First-principles data

## MgMnCr4Se8 [I-4m2]
SCAN+rVV10 results
maximum atom-resolved spin moment: 4.350 Bohr magnetons

## DyAgTe2 [P-421m]
DFT-HSE06 results
maximum atom-resolved spin moment: 5.011 Bohr magnetons

## Co2V2O7(010) surface [C2/m], thickness t = 4.2 Å
DFT-r2SCAN results
maximum atom-resolved spin moment: 2.495 Bohr magnetons

## Fe3B7O13Cl [R3c]
DFT-PBEsol results
maximum atom-resolved spin moment: 3.443 Bohr magnetons

## ScAlO3 perovskite [Pnma], Ta substituting for Al, 1 in 8
DFT-HSE06 results
remark: doubtful: differences from other cells or methods may come from unequal k-meshes, smearings or other settings
maximum atom-resolved spin moment: 0.713 Bohr magnetons

## LaCrSe3(010) surface [Pnma], thickness t = 3.9 Å
SOGGA results
maximum atom-resolved spin moment: 2.744 Bohr magnetons

## BaV3O8 [R-3]
DFT-HSE06 results
remark: doubtful: the cell isn't fully relaxed
maximum atom-resolved spin moment: 0.843 Bohr magnetons

## Rb2CuCl2Br2(001) surface [Cmce], thickness t = 7.1 Å
DFT-PBEsol results
maximum atom-resolved spin moment: 0.464 Bohr magnetons

## NiBiF5 [C2/c]
r2SCAN+rVV10 results
remark: not the ground state
maximum atom-resolved spin moment: 1.756 Bohr magnetons

## CoSbO4 [C2/c]
DFT (LDA) results
maximum atom-resolved spin moment: 1.593 Bohr magnetons

## AgCrP2S6 [P2/c], sheet, 2-layer-thick film
DFT-HSE06 results
remark: not the ground state
maximum atom-resolved spin moment: 2.976 Bohr magnetons

## YCoRuGe2 [I-4m2], (100) surface, 4.0 Å film
rev-vdW-DF2 results
remark: doubtful
maximum atom-resolved spin moment: 0.570 Bohr magnetons

## MnNi2S6 [C2/m]
HISS results
maximum atom-resolved spin moment: 3.468 Bohr magnetons

## Ti3RuZn2, (101) film, about 9 Å thick ({310} on the underlying cubic axes), with Zr for the outermost Ti
DFT-PBEsol results
remark: doubtful
maximum atom-resolved spin moment: 0.277 Bohr magnetons

## TiNbMoCo [F-43m]
DFT-PBEsol results
remark: doubtful
maximum atom-resolved spin moment: 0.000 Bohr magnetons
spin polarisation near the Fermi level: 6.33 %

## ordered Ba0.5Sr0.5SeO3 [R-3], Sb_{Se}, 1 of 8 replaced
r2SCAN+D3(BJ)-ATM results
remark: doubtful: the result may have an error that comes from the set-up or the analysis
maximum atom-resolved spin moment: 0.154 Bohr magnetons

## SiO2 [P6322], Be_{Si}, 1 of 12 replaced
DFT-PBEsol results
remark: doubtful: the cell's symmetry or starting geometry may have kept it from a lower structure
maximum atom-resolved spin moment: 0.351 Bohr magnetons

## BaRuSbO6 [P312]
MS-B86bl results
maximum atom-resolved spin moment: 1.986 Bohr magnetons

## Cs2NaMnH6 [P-3m1], (11-20) surface, 9.3 Å film
DFT-r2SCAN results
maximum atom-resolved spin moment: 1.730 Bohr magnetons

## HfTi2Se, (110) film, thickness: approx. 10 Å, indexing: ordered cell, substitution: Mn for outermost Ti
DFT-HSE06 results
remark: doubtful
maximum atom-resolved spin moment: 4.077 Bohr magnetons

## Rb2MnI6 [Fm-3m]
r2SCAN+rVV10 results
maximum atom-resolved spin moment: 3.668 Bohr magnetons

## chalcopyrite ZnSnP2 [I-42d], Mg substituting for Sn, 1 in 10
LDA+U results
maximum atom-resolved spin moment: 0.001 Bohr magnetons

## tavorite-type LiPVO4F, Mo_{V} (site 1 of 2), 16.7% Mo doping
DFT-r2SCAN results
remark: doubtful: two programs disagree under PBEsol
maximum atom-resolved spin moment: 1.926 Bohr magnetons

## GdVO3(100) surface [Pnma], thickness t = 8.4 Å
DFT-r2SCAN results
remark: not the ground state
maximum atom-resolved spin moment: 6.776 Bohr magnetons

## Cu2V2O7 [Fdd2], (010) surface, 15.2 Å film
DFT-r2SCAN results
remark: not the ground state
maximum atom-resolved spin moment: 0.684 Bohr magnetons

## In3AlAs4 [Pm], Cd substituting for Al (site 1 of 2), 1 in 4
HISS results
maximum atom-resolved spin moment: 0.092 Bohr magnetons

## RbMnVBr6(11-20) surface [P312], thickness t = 13.3 Å
DFT-r2SCAN results
maximum atom-resolved spin moment: 4.602 Bohr magnetons

## Co2P2O7 [P21/c]
DFT-PBEsol results
remark: not the ground state
maximum atom-resolved spin moment: 2.538 Bohr magnetons

## hexagonal Gd2O3 [P-3m1]
DFT-r2SCAN results
maximum atom-resolved spin moment: 6.750 Bohr magnetons

## Ba4P2S [I41/amd], neutral F_{i}, calculated in a cell of 28 atoms
r2SCAN+D3(BJ) results
remark: doubtful: differences from other cells or methods may come from unequal k-meshes, smearings or other settings
maximum atom-resolved spin moment: 0.174 Bohr magnetons

## perovskite YRuO3(100) surface, thickness t = 5.8 Å
vdW-DF-C09 results
maximum atom-resolved spin moment: 0.018 Bohr magnetons

## Ba2CaSnSe4 [P2/m], Ag_{Sn}, 1 of 4 replaced
DFT-r2SCAN results
maximum atom-resolved spin moment: 0.089 Bohr magnetons